Relaxed structures from a DFT study of Al(EtCp)I2 adsorbed on Al-terminated Ni2Al3(10-11)

They can include metastable forms and reference structures, such as a clean host or a free molecule. Learned potentials proposed many of the starting structures, and made any amorphous part.

A slab (Al97C7H9I2Ni48), relaxed in rev-vdW-DF2 with the first 80 atoms held:
163
Lattice="14.4624 0 0 -5.5086 13.3723 0 0 0 27.5" pbc="T T F"
Al 3.022 0.398 6
Al 11.372 2.069 6
Al 5.26 3.741 6
Al -0.852 5.412 6
Al 7.498 7.084 6
Al 1.386 8.755 6
Al 9.737 10.427 6
Al 3.625 12.099 6
Al 5.679 1.039 6.108
Al 8.526 1.554 6.054
Al -0.432 2.711 6.108
Al 2.414 3.226 6.054
Al 7.918 4.382 6.108
Al 10.764 4.897 6.054
Al 1.806 6.054 6.108
Al 4.652 6.569 6.054
Al 10.156 7.725 6.108
Al -1.46 8.24 6.054
Al 4.044 9.397 6.108
Al 6.891 9.912 6.054
Al -2.068 11.068 6.108
Al 0.779 11.583 6.054
Al 6.283 12.74 6.108
Al -5.333 13.255 6.054
Ni 1.365 1.507 7.418
Ni 9.716 3.178 7.418
Ni 3.604 4.85 7.418
Ni -2.508 6.521 7.418
Ni 5.842 8.193 7.418
Ni -0.27 9.864 7.418
Ni 8.081 11.536 7.418
Ni 1.969 13.207 7.418
Ni 10.133 0.478 7.528
Ni 4.022 2.149 7.528
Ni 12.372 3.821 7.528
Ni 6.26 5.492 7.528
Ni 0.148 7.164 7.528
Ni 8.498 8.835 7.528
Ni 2.386 10.507 7.528
Ni -3.725 12.178 7.528
Al 5.819 0.945 8.839
Al -0.292 2.617 8.839
Al 8.058 4.288 8.839
Al 1.946 5.96 8.839
Al 10.296 7.631 8.839
Al 4.184 9.303 8.839
Al -1.928 10.974 8.839
Al 6.423 12.646 8.839
Al 2.973 0.43 8.892
Al 8.477 1.587 8.946
Al 11.324 2.102 8.892
Al 2.365 3.258 8.946
Al 5.212 3.773 8.892
Al 10.716 4.929 8.946
Al -0.9 5.445 8.892
Al 4.604 6.601 8.946
Al 7.45 7.116 8.892
Al -1.508 8.273 8.946
Al 1.338 8.788 8.892
Al 6.843 9.944 8.946
Al 9.689 10.459 8.892
Al 0.73 11.616 8.946
Al 3.577 12.131 8.892
Al -5.381 13.287 8.946
Ni 10.275 0.383 10.257
Ni 4.163 2.054 10.257
Ni 12.514 3.726 10.257
Ni 6.402 5.397 10.257
Ni 0.29 7.069 10.257
Ni 8.64 8.74 10.257
Ni 2.529 10.412 10.257
Ni -3.583 12.083 10.257
Ni 12.932 1.025 10.366
Ni 6.82 2.696 10.366
Ni 0.708 4.368 10.366
Ni 9.058 6.04 10.366
Ni 2.946 7.711 10.366
Ni -3.166 9.383 10.366
Ni 5.185 11.054 10.366
Ni -0.927 12.726 10.366
Al 10.839 4.842 11.649
Al 4.732 6.529 11.648
Al -5.264 13.197 11.645
Al 8.607 1.487 11.69
Al -0.322 2.632 11.712
Al 2.495 3.169 11.66
Al 8.034 4.295 11.726
Al 1.92 5.976 11.708
Al 10.255 7.655 11.741
Al -1.378 8.191 11.659
Al 4.159 9.32 11.698
Al 7.008 9.84 11.666
Al -1.94 10.991 11.727
Al 0.873 11.524 11.718
Al 3.515 12.164 11.696
Al 6.4 12.678 11.709
Al 2.916 0.449 11.758
Al 5.766 0.98 11.756
Al 11.278 2.131 11.778
Al 5.173 3.82 11.762
Al -0.933 5.467 11.788
Al 7.412 7.124 11.771
Al 1.284 8.82 11.774
Al 9.665 10.495 11.775
Ni 5.378 10.941 13.075
Ni 13.099 0.901 13.213
Ni 6.971 2.582 13.215
Ni 0.877 4.247 13.211
Ni 9.242 5.915 13.217
Ni 3.1 7.623 13.212
Ni -3.004 9.264 13.203
Ni -0.766 12.633 13.206
Ni 1.877 13.257 13.201
Ni 1.251 1.572 13.268
Ni 9.592 3.199 13.333
Ni 3.51 4.929 13.267
Ni -2.583 6.566 13.281
Ni 5.796 8.264 13.269
Ni -0.328 9.972 13.349
Ni 7.991 11.568 13.288
Al 3.646 12.107 14.3
Al 3.04 0.437 14.435
Al 5.233 3.711 14.45
Al 11.061 4.666 14.415
Al 1.727 6.127 14.45
Al 4.946 6.4 14.416
Al -1.188 8.088 14.429
Al 4.062 9.447 14.424
Al -5.037 13.037 14.408
Al 11.3 1.959 14.47
Al -0.568 2.774 14.457
Al 2.655 3.065 14.456
Al 7.794 4.467 14.467
Al -0.819 5.43 14.51
Al 7.566 7.169 14.473
Al 10.16 7.72 14.532
Al 1.415 8.835 14.531
Al 9.681 10.332 14.474
Al -2.185 11.142 14.47
Al 6.224 12.726 14.479
Al 5.693 1.028 14.638
Al 8.622 1.374 14.62
Al 6.976 9.855 14.624
Al 0.879 11.617 14.764
C 6.256 0.528 16.544
Al 3.392 10.686 16.653
C 1.014 12.367 16.704
C 7.572 1.162 16.88
H 7.686 2.247 16.992
H 5.472 0.897 17.235
H 10.077 2.629 17.318
H 0.22 11.878 17.29
H 10.581 0.147 17.364
C 8.467 0.267 17.419
I 6.087 10.315 17.37
C 2.388 12.269 17.44
I 1.916 8.645 17.563
C 9.797 0.58 18.02
C 10.087 2.058 18.261
H 2.299 11.953 18.503
H 11.081 2.189 18.711
H 9.344 2.509 18.936
H 9.882 0.01 18.963

A slab (Al97C7H9I2Ni48), relaxed in rev-vdW-DF2 with the first 80 atoms held:
163
Lattice="14.4624 0 0 -5.5086 13.3723 0 0 0 27.5" pbc="T T F"
Al 3.022 0.398 6
Al 11.372 2.069 6
Al 5.26 3.741 6
Al -0.852 5.412 6
Al 7.498 7.084 6
Al 1.386 8.755 6
Al 9.737 10.427 6
Al 3.625 12.099 6
Al 5.679 1.039 6.107
Al 8.526 1.554 6.054
Al -0.432 2.711 6.107
Al 2.414 3.226 6.054
Al 7.918 4.382 6.107
Al 10.764 4.897 6.054
Al 1.806 6.054 6.107
Al 4.652 6.569 6.054
Al 10.156 7.725 6.107
Al -1.46 8.24 6.054
Al 4.044 9.397 6.107
Al 6.891 9.912 6.054
Al -2.068 11.068 6.107
Al 0.779 11.583 6.054
Al 6.283 12.74 6.107
Al -5.333 13.255 6.054
Ni 1.365 1.507 7.418
Ni 9.716 3.178 7.418
Ni 3.604 4.85 7.418
Ni -2.508 6.521 7.418
Ni 5.842 8.193 7.418
Ni -0.27 9.864 7.418
Ni 8.081 11.536 7.418
Ni 1.969 13.207 7.418
Ni 10.133 0.478 7.528
Ni 4.022 2.149 7.528
Ni 12.372 3.821 7.528
Ni 6.26 5.492 7.528
Ni 0.148 7.164 7.528
Ni 8.498 8.835 7.528
Ni 2.386 10.507 7.528
Ni -3.725 12.178 7.528
Al 5.819 0.945 8.839
Al -0.292 2.617 8.839
Al 8.058 4.288 8.839
Al 1.946 5.96 8.839
Al 10.296 7.631 8.839
Al 4.184 9.303 8.839
Al -1.928 10.974 8.839
Al 6.423 12.646 8.839
Al 2.973 0.43 8.892
Al 8.477 1.587 8.946
Al 11.324 2.102 8.892
Al 2.365 3.258 8.946
Al 5.212 3.773 8.892
Al 10.716 4.929 8.946
Al -0.9 5.445 8.892
Al 4.604 6.601 8.946
Al 7.45 7.116 8.892
Al -1.508 8.273 8.946
Al 1.338 8.788 8.892
Al 6.843 9.944 8.946
Al 9.689 10.459 8.892
Al 0.73 11.616 8.946
Al 3.577 12.131 8.892
Al -5.381 13.287 8.946
Ni 10.275 0.383 10.257
Ni 4.163 2.054 10.257
Ni 12.514 3.726 10.257
Ni 6.402 5.397 10.257
Ni 0.29 7.069 10.257
Ni 8.64 8.74 10.257
Ni 2.529 10.412 10.257
Ni -3.583 12.083 10.257
Ni 12.932 1.025 10.366
Ni 6.82 2.696 10.366
Ni 0.708 4.368 10.366
Ni 9.058 6.04 10.366
Ni 2.946 7.711 10.366
Ni -3.166 9.383 10.366
Ni 5.185 11.054 10.366
Ni -0.927 12.726 10.366
Al 8.599 1.49 11.639
Al 10.841 4.849 11.64
Al 4.723 6.508 11.642
Al -1.379 8.19 11.649
Al 0.86 11.533 11.641
Al -5.247 13.211 11.638
Al 5.778 0.969 11.738
Al 2.503 3.166 11.676
Al 5.176 3.806 11.743
Al 8.033 4.307 11.705
Al 1.908 5.986 11.74
Al 10.268 7.65 11.719
Al 4.16 9.307 11.72
Al 6.973 9.856 11.654
Al -1.947 10.996 11.713
Al 6.392 12.668 11.725
Al 2.939 0.45 11.778
Al 11.268 2.123 11.755
Al -0.337 2.647 11.753
Al -0.953 5.484 11.752
Al 7.407 7.138 11.777
Al 1.308 8.817 11.789
Al 9.651 10.49 11.774
Al 3.545 12.147 11.785
Ni 13.121 0.906 13.192
Ni 7 2.572 13.183
Ni 0.859 4.263 13.21
Ni 3.524 4.879 13.225
Ni 9.234 5.921 13.215
Ni -2.587 6.579 13.248
Ni -3.006 9.29 13.185
Ni 5.354 10.936 13.204
Ni -0.732 12.603 13.219
Ni 1.313 1.584 13.282
Ni 9.612 3.245 13.251
Ni 3.128 7.564 13.252
Ni 5.751 8.243 13.294
Ni -0.362 9.921 13.285
Ni 8 11.592 13.278
Ni 1.903 13.249 13.283
Al 8.809 1.39 14.421
Al 11.413 2.1 14.439
Al 5.229 3.651 14.426
Al 11.044 4.716 14.419
Al 4.959 6.324 14.404
Al 7.125 9.755 14.448
Al 1.101 11.347 14.413
Al -5.024 13.076 14.402
Al 3.094 0.476 14.482
Al 5.687 1.046 14.523
Al 7.809 4.437 14.455
Al -0.837 5.451 14.514
Al 7.538 7.103 14.488
Al 10.139 7.748 14.493
Al -1.277 8.1 14.451
Al 1.339 8.633 14.495
Al 3.922 9.456 14.463
Al 9.732 10.396 14.489
Al -2.167 11.154 14.465
Al 3.673 12.109 14.508
Al 6.235 12.804 14.483
Al -0.419 2.686 14.593
Al 2.572 3.154 14.6
Al 1.832 5.997 14.596
Al -0.583 2.802 17.146
I 2.376 4.492 17.085
I -1.54 5.55 17.323
H 10.455 3.004 17.445
H -5.378 13.09 17.397
H 11.987 0.359 17.604
C 14.182 0.541 17.98
C 12.81 0.881 18.089
H 9.98 1.486 18.243
C 10.231 2.543 18.421
C 0.473 1.497 18.703
H 1.557 1.538 18.785
H 9.337 3.035 18.829
C 12.685 2.046 18.901
C -0.443 2.434 19.276
C 11.415 2.69 19.378
H 11.607 3.759 19.572
H -0.186 3.28 19.91
H 11.154 2.248 20.356

A slab (Al97C7H9I2Ni48), relaxed in rev-vdW-DF2 with the first 80 atoms held:
163
Lattice="14.4624 0 0 -5.5086 13.3723 0 0 0 27.5" pbc="T T F"
Al 3.022 0.398 6
Al 11.372 2.069 6
Al 5.26 3.741 6
Al -0.852 5.412 6
Al 7.498 7.084 6
Al 1.386 8.755 6
Al 9.737 10.427 6
Al 3.625 12.099 6
Al 5.679 1.039 6.108
Al 8.526 1.554 6.054
Al -0.432 2.711 6.108
Al 2.414 3.226 6.054
Al 7.918 4.382 6.108
Al 10.764 4.897 6.054
Al 1.806 6.054 6.108
Al 4.652 6.569 6.054
Al 10.156 7.725 6.108
Al -1.46 8.24 6.054
Al 4.044 9.397 6.108
Al 6.891 9.912 6.054
Al -2.068 11.068 6.108
Al 0.779 11.583 6.054
Al 6.283 12.74 6.108
Al -5.333 13.255 6.054
Ni 1.365 1.507 7.418
Ni 9.716 3.178 7.418
Ni 3.604 4.85 7.418
Ni -2.508 6.521 7.418
Ni 5.842 8.193 7.418
Ni -0.27 9.864 7.418
Ni 8.081 11.536 7.418
Ni 1.969 13.207 7.418
Ni 10.133 0.478 7.528
Ni 4.022 2.149 7.528
Ni 12.372 3.821 7.528
Ni 6.26 5.492 7.528
Ni 0.148 7.164 7.528
Ni 8.498 8.835 7.528
Ni 2.386 10.507 7.528
Ni -3.725 12.178 7.528
Al 5.819 0.945 8.839
Al -0.292 2.617 8.839
Al 8.058 4.288 8.839
Al 1.946 5.96 8.839
Al 10.296 7.631 8.839
Al 4.184 9.303 8.839
Al -1.928 10.974 8.839
Al 6.423 12.646 8.839
Al 2.973 0.43 8.892
Al 8.477 1.587 8.946
Al 11.324 2.102 8.892
Al 2.365 3.258 8.946
Al 5.212 3.773 8.892
Al 10.716 4.929 8.946
Al -0.9 5.445 8.892
Al 4.604 6.601 8.946
Al 7.45 7.116 8.892
Al -1.508 8.273 8.946
Al 1.338 8.788 8.892
Al 6.843 9.944 8.946
Al 9.689 10.459 8.892
Al 0.73 11.616 8.946
Al 3.577 12.131 8.892
Al -5.381 13.287 8.946
Ni 10.275 0.383 10.257
Ni 4.163 2.054 10.257
Ni 12.514 3.726 10.257
Ni 6.402 5.397 10.257
Ni 0.29 7.069 10.257
Ni 8.64 8.74 10.257
Ni 2.529 10.412 10.257
Ni -3.583 12.083 10.257
Ni 12.932 1.025 10.366
Ni 6.82 2.696 10.366
Ni 0.708 4.368 10.366
Ni 9.058 6.04 10.366
Ni 2.946 7.711 10.366
Ni -3.166 9.383 10.366
Ni 5.185 11.054 10.366
Ni -0.927 12.726 10.366
Al 8.601 1.499 11.647
Al 10.847 4.853 11.639
Al 4.74 6.515 11.645
Al -1.381 8.185 11.638
Al 6.973 9.86 11.642
Al 5.795 0.957 11.717
Al 11.28 2.146 11.748
Al -0.314 2.633 11.716
Al 2.488 3.171 11.655
Al 8.032 4.31 11.707
Al 1.92 5.98 11.729
Al 10.275 7.646 11.712
Al 4.156 9.329 11.738
Al 9.644 10.472 11.748
Al -1.968 11.001 11.732
Al 0.861 11.532 11.655
Al 6.387 12.662 11.728
Al -5.24 13.187 11.675
Al 2.935 0.463 11.778
Al 5.171 3.799 11.779
Al -0.934 5.467 11.786
Al 7.421 7.141 11.765
Al 1.294 8.803 11.767
Al 3.529 12.164 11.782
Ni 13.086 0.899 13.16
Ni 6.974 2.592 13.187
Ni 9.62 3.244 13.247
Ni 0.882 4.251 13.225
Ni 9.245 5.924 13.208
Ni 3.147 7.602 13.214
Ni 5.786 8.241 13.225
Ni -2.979 9.262 13.196
Ni -0.341 9.924 13.249
Ni 8.022 11.596 13.222
Ni -0.766 12.607 13.208
Ni 1.25 1.541 13.32
Ni 3.514 4.897 13.292
Ni -2.588 6.58 13.29
Ni 5.362 10.938 13.257
Ni 1.886 13.265 13.272
Al 8.728 1.419 14.439
Al 11.325 1.987 14.428
Al 2.686 3.012 14.429
Al 11.054 4.682 14.411
Al 4.922 6.401 14.435
Al -1.15 8.064 14.414
Al 7.192 9.739 14.416
Al 9.799 10.497 14.435
Al 2.963 0.304 14.482
Al 5.593 1.075 14.483
Al -0.562 2.758 14.459
Al 5.272 3.73 14.497
Al 7.85 4.43 14.462
Al -0.828 5.41 14.504
Al 1.74 6.131 14.483
Al 7.514 7.074 14.476
Al 10.072 7.806 14.457
Al 1.458 8.81 14.462
Al -2.065 11.057 14.529
Al 1.031 11.432 14.466
Al 3.666 12.127 14.549
Al 4.109 9.364 14.596
Al 6.336 12.72 14.589
Al -5.234 13.143 14.61
Al 3.529 11.935 17.11
I 7.711 12.929 17.055
H 8.381 2.928 17.185
I 4.674 9.093 17.242
H 10.507 1.574 17.342
H 7.085 0.952 17.51
H 9.701 3.866 17.906
C 7.707 0.264 18.081
C 9.046 2.996 18.063
C 9.874 1.724 18.239
H 0.829 11.875 18.344
C 9.047 0.493 18.487
C 1.802 12.334 18.504
H 8.414 3.191 18.942
H 10.581 1.847 19.076
C 2.899 11.747 19.198
C 3.982 12.681 19.158
H 4.969 12.532 19.592
H 2.92 10.76 19.652

A slab (Al97C7H9I2Ni48), relaxed in rev-vdW-DF2 with the first 80 atoms held:
163
Lattice="14.4624 0 0 -5.5086 13.3723 0 0 0 27.5" pbc="T T F"
Al 3.022 0.398 6
Al 11.372 2.069 6
Al 5.26 3.741 6
Al -0.852 5.412 6
Al 7.498 7.084 6
Al 1.386 8.755 6
Al 9.737 10.427 6
Al 3.625 12.099 6
Al 5.679 1.039 6.107
Al 8.526 1.554 6.054
Al -0.432 2.711 6.107
Al 2.414 3.226 6.054
Al 7.918 4.382 6.107
Al 10.764 4.897 6.054
Al 1.806 6.054 6.107
Al 4.652 6.569 6.054
Al 10.156 7.725 6.107
Al -1.46 8.24 6.054
Al 4.044 9.397 6.107
Al 6.891 9.912 6.054
Al -2.068 11.068 6.107
Al 0.779 11.583 6.054
Al 6.283 12.74 6.107
Al -5.333 13.255 6.054
Ni 1.365 1.507 7.418
Ni 9.716 3.178 7.418
Ni 3.604 4.85 7.418
Ni -2.508 6.521 7.418
Ni 5.842 8.193 7.418
Ni -0.27 9.864 7.418
Ni 8.081 11.536 7.418
Ni 1.969 13.207 7.418
Ni 10.133 0.478 7.528
Ni 4.022 2.149 7.528
Ni 12.372 3.821 7.528
Ni 6.26 5.492 7.528
Ni 0.148 7.164 7.528
Ni 8.498 8.835 7.528
Ni 2.386 10.507 7.528
Ni -3.725 12.178 7.528
Al 5.819 0.945 8.839
Al -0.292 2.617 8.839
Al 8.058 4.288 8.839
Al 1.946 5.96 8.839
Al 10.296 7.631 8.839
Al 4.184 9.303 8.839
Al -1.928 10.974 8.839
Al 6.423 12.646 8.839
Al 2.973 0.43 8.892
Al 8.477 1.587 8.946
Al 11.324 2.102 8.892
Al 2.365 3.258 8.946
Al 5.212 3.773 8.892
Al 10.716 4.929 8.946
Al -0.9 5.445 8.892
Al 4.604 6.601 8.946
Al 7.45 7.116 8.892
Al -1.508 8.273 8.946
Al 1.338 8.788 8.892
Al 6.843 9.944 8.946
Al 9.689 10.459 8.892
Al 0.73 11.616 8.946
Al 3.577 12.131 8.892
Al -5.381 13.287 8.946
Ni 10.275 0.383 10.257
Ni 4.163 2.054 10.257
Ni 12.514 3.726 10.257
Ni 6.402 5.397 10.257
Ni 0.29 7.069 10.257
Ni 8.64 8.74 10.257
Ni 2.529 10.412 10.257
Ni -3.583 12.083 10.257
Ni 12.932 1.025 10.366
Ni 6.82 2.696 10.366
Ni 0.708 4.368 10.366
Ni 9.058 6.04 10.366
Ni 2.946 7.711 10.366
Ni -3.166 9.383 10.366
Ni 5.185 11.054 10.366
Ni -0.927 12.726 10.366
Al 8.611 1.508 11.647
Al 10.847 4.841 11.639
Al -1.384 8.178 11.647
Al 0.852 11.533 11.641
Al 5.787 0.965 11.709
Al -0.312 2.628 11.719
Al 2.499 3.179 11.652
Al 8.024 4.316 11.725
Al 1.92 5.983 11.729
Al 4.752 6.52 11.694
Al 10.258 7.652 11.725
Al 6.974 9.839 11.697
Al -1.959 10.997 11.709
Al 6.389 12.662 11.733
Al -5.259 13.192 11.653
Al 2.934 0.456 11.782
Al 11.292 2.124 11.781
Al 5.167 3.8 11.761
Al -0.933 5.465 11.781
Al 7.408 7.144 11.76
Al 1.284 8.813 11.751
Al 4.141 9.332 11.758
Al 9.646 10.49 11.761
Al 3.532 12.172 11.75
Ni 13.111 0.9 13.219
Ni 6.991 2.593 13.181
Ni 0.89 4.247 13.216
Ni 9.25 5.911 13.185
Ni 3.115 7.607 13.201
Ni -3.003 9.262 13.18
Ni -0.381 9.928 13.25
Ni 5.344 10.938 13.207
Ni -0.749 12.606 13.224
Ni 1.28 1.562 13.301
Ni 9.636 3.23 13.284
Ni 3.547 4.933 13.284
Ni -2.588 6.574 13.283
Ni 5.751 8.255 13.32
Ni 7.981 11.554 13.287
Ni 1.867 13.286 13.25
Al 8.741 1.397 14.446
Al 2.722 3.058 14.424
Al 11.062 4.697 14.421
Al 7.507 7.08 14.432
Al -1.23 8.097 14.443
Al 1.372 8.733 14.434
Al 1.087 11.376 14.391
Al 3.64 12.121 14.431
Al -5.062 13.032 14.425
Al 3.035 0.387 14.497
Al 5.595 1.124 14.457
Al 11.363 2.012 14.49
Al -0.527 2.773 14.47
Al 5.318 3.809 14.455
Al 7.875 4.437 14.495
Al -0.803 5.44 14.49
Al 1.782 6.088 14.502
Al 10.091 7.743 14.496
Al 9.696 10.345 14.454
Al -2.178 11.112 14.458
Al 6.245 12.745 14.515
Al 4.809 6.489 14.642
Al 3.999 9.425 14.608
Al 7.02 9.799 14.654
Al 3.85 9.446 17.192
I 4.475 6.465 17.331
I 6.923 10.111 17.326
H 2.33 12.173 17.378
H 1.039 7.087 17.495
H 0.75 9.995 17.536
C 2.522 11.286 17.979
C 1.695 10.134 18.057
H -0.212 7.973 18.398
C 0.648 7.294 18.504
C 3.677 11.056 18.762
H 0.274 6.347 18.919
C 2.314 9.18 18.909
H 4.518 11.733 18.884
C 3.569 9.742 19.326
C 1.729 7.889 19.403
H 2.539 7.157 19.552
H 4.28 9.273 20.003
H 1.309 8.078 20.408
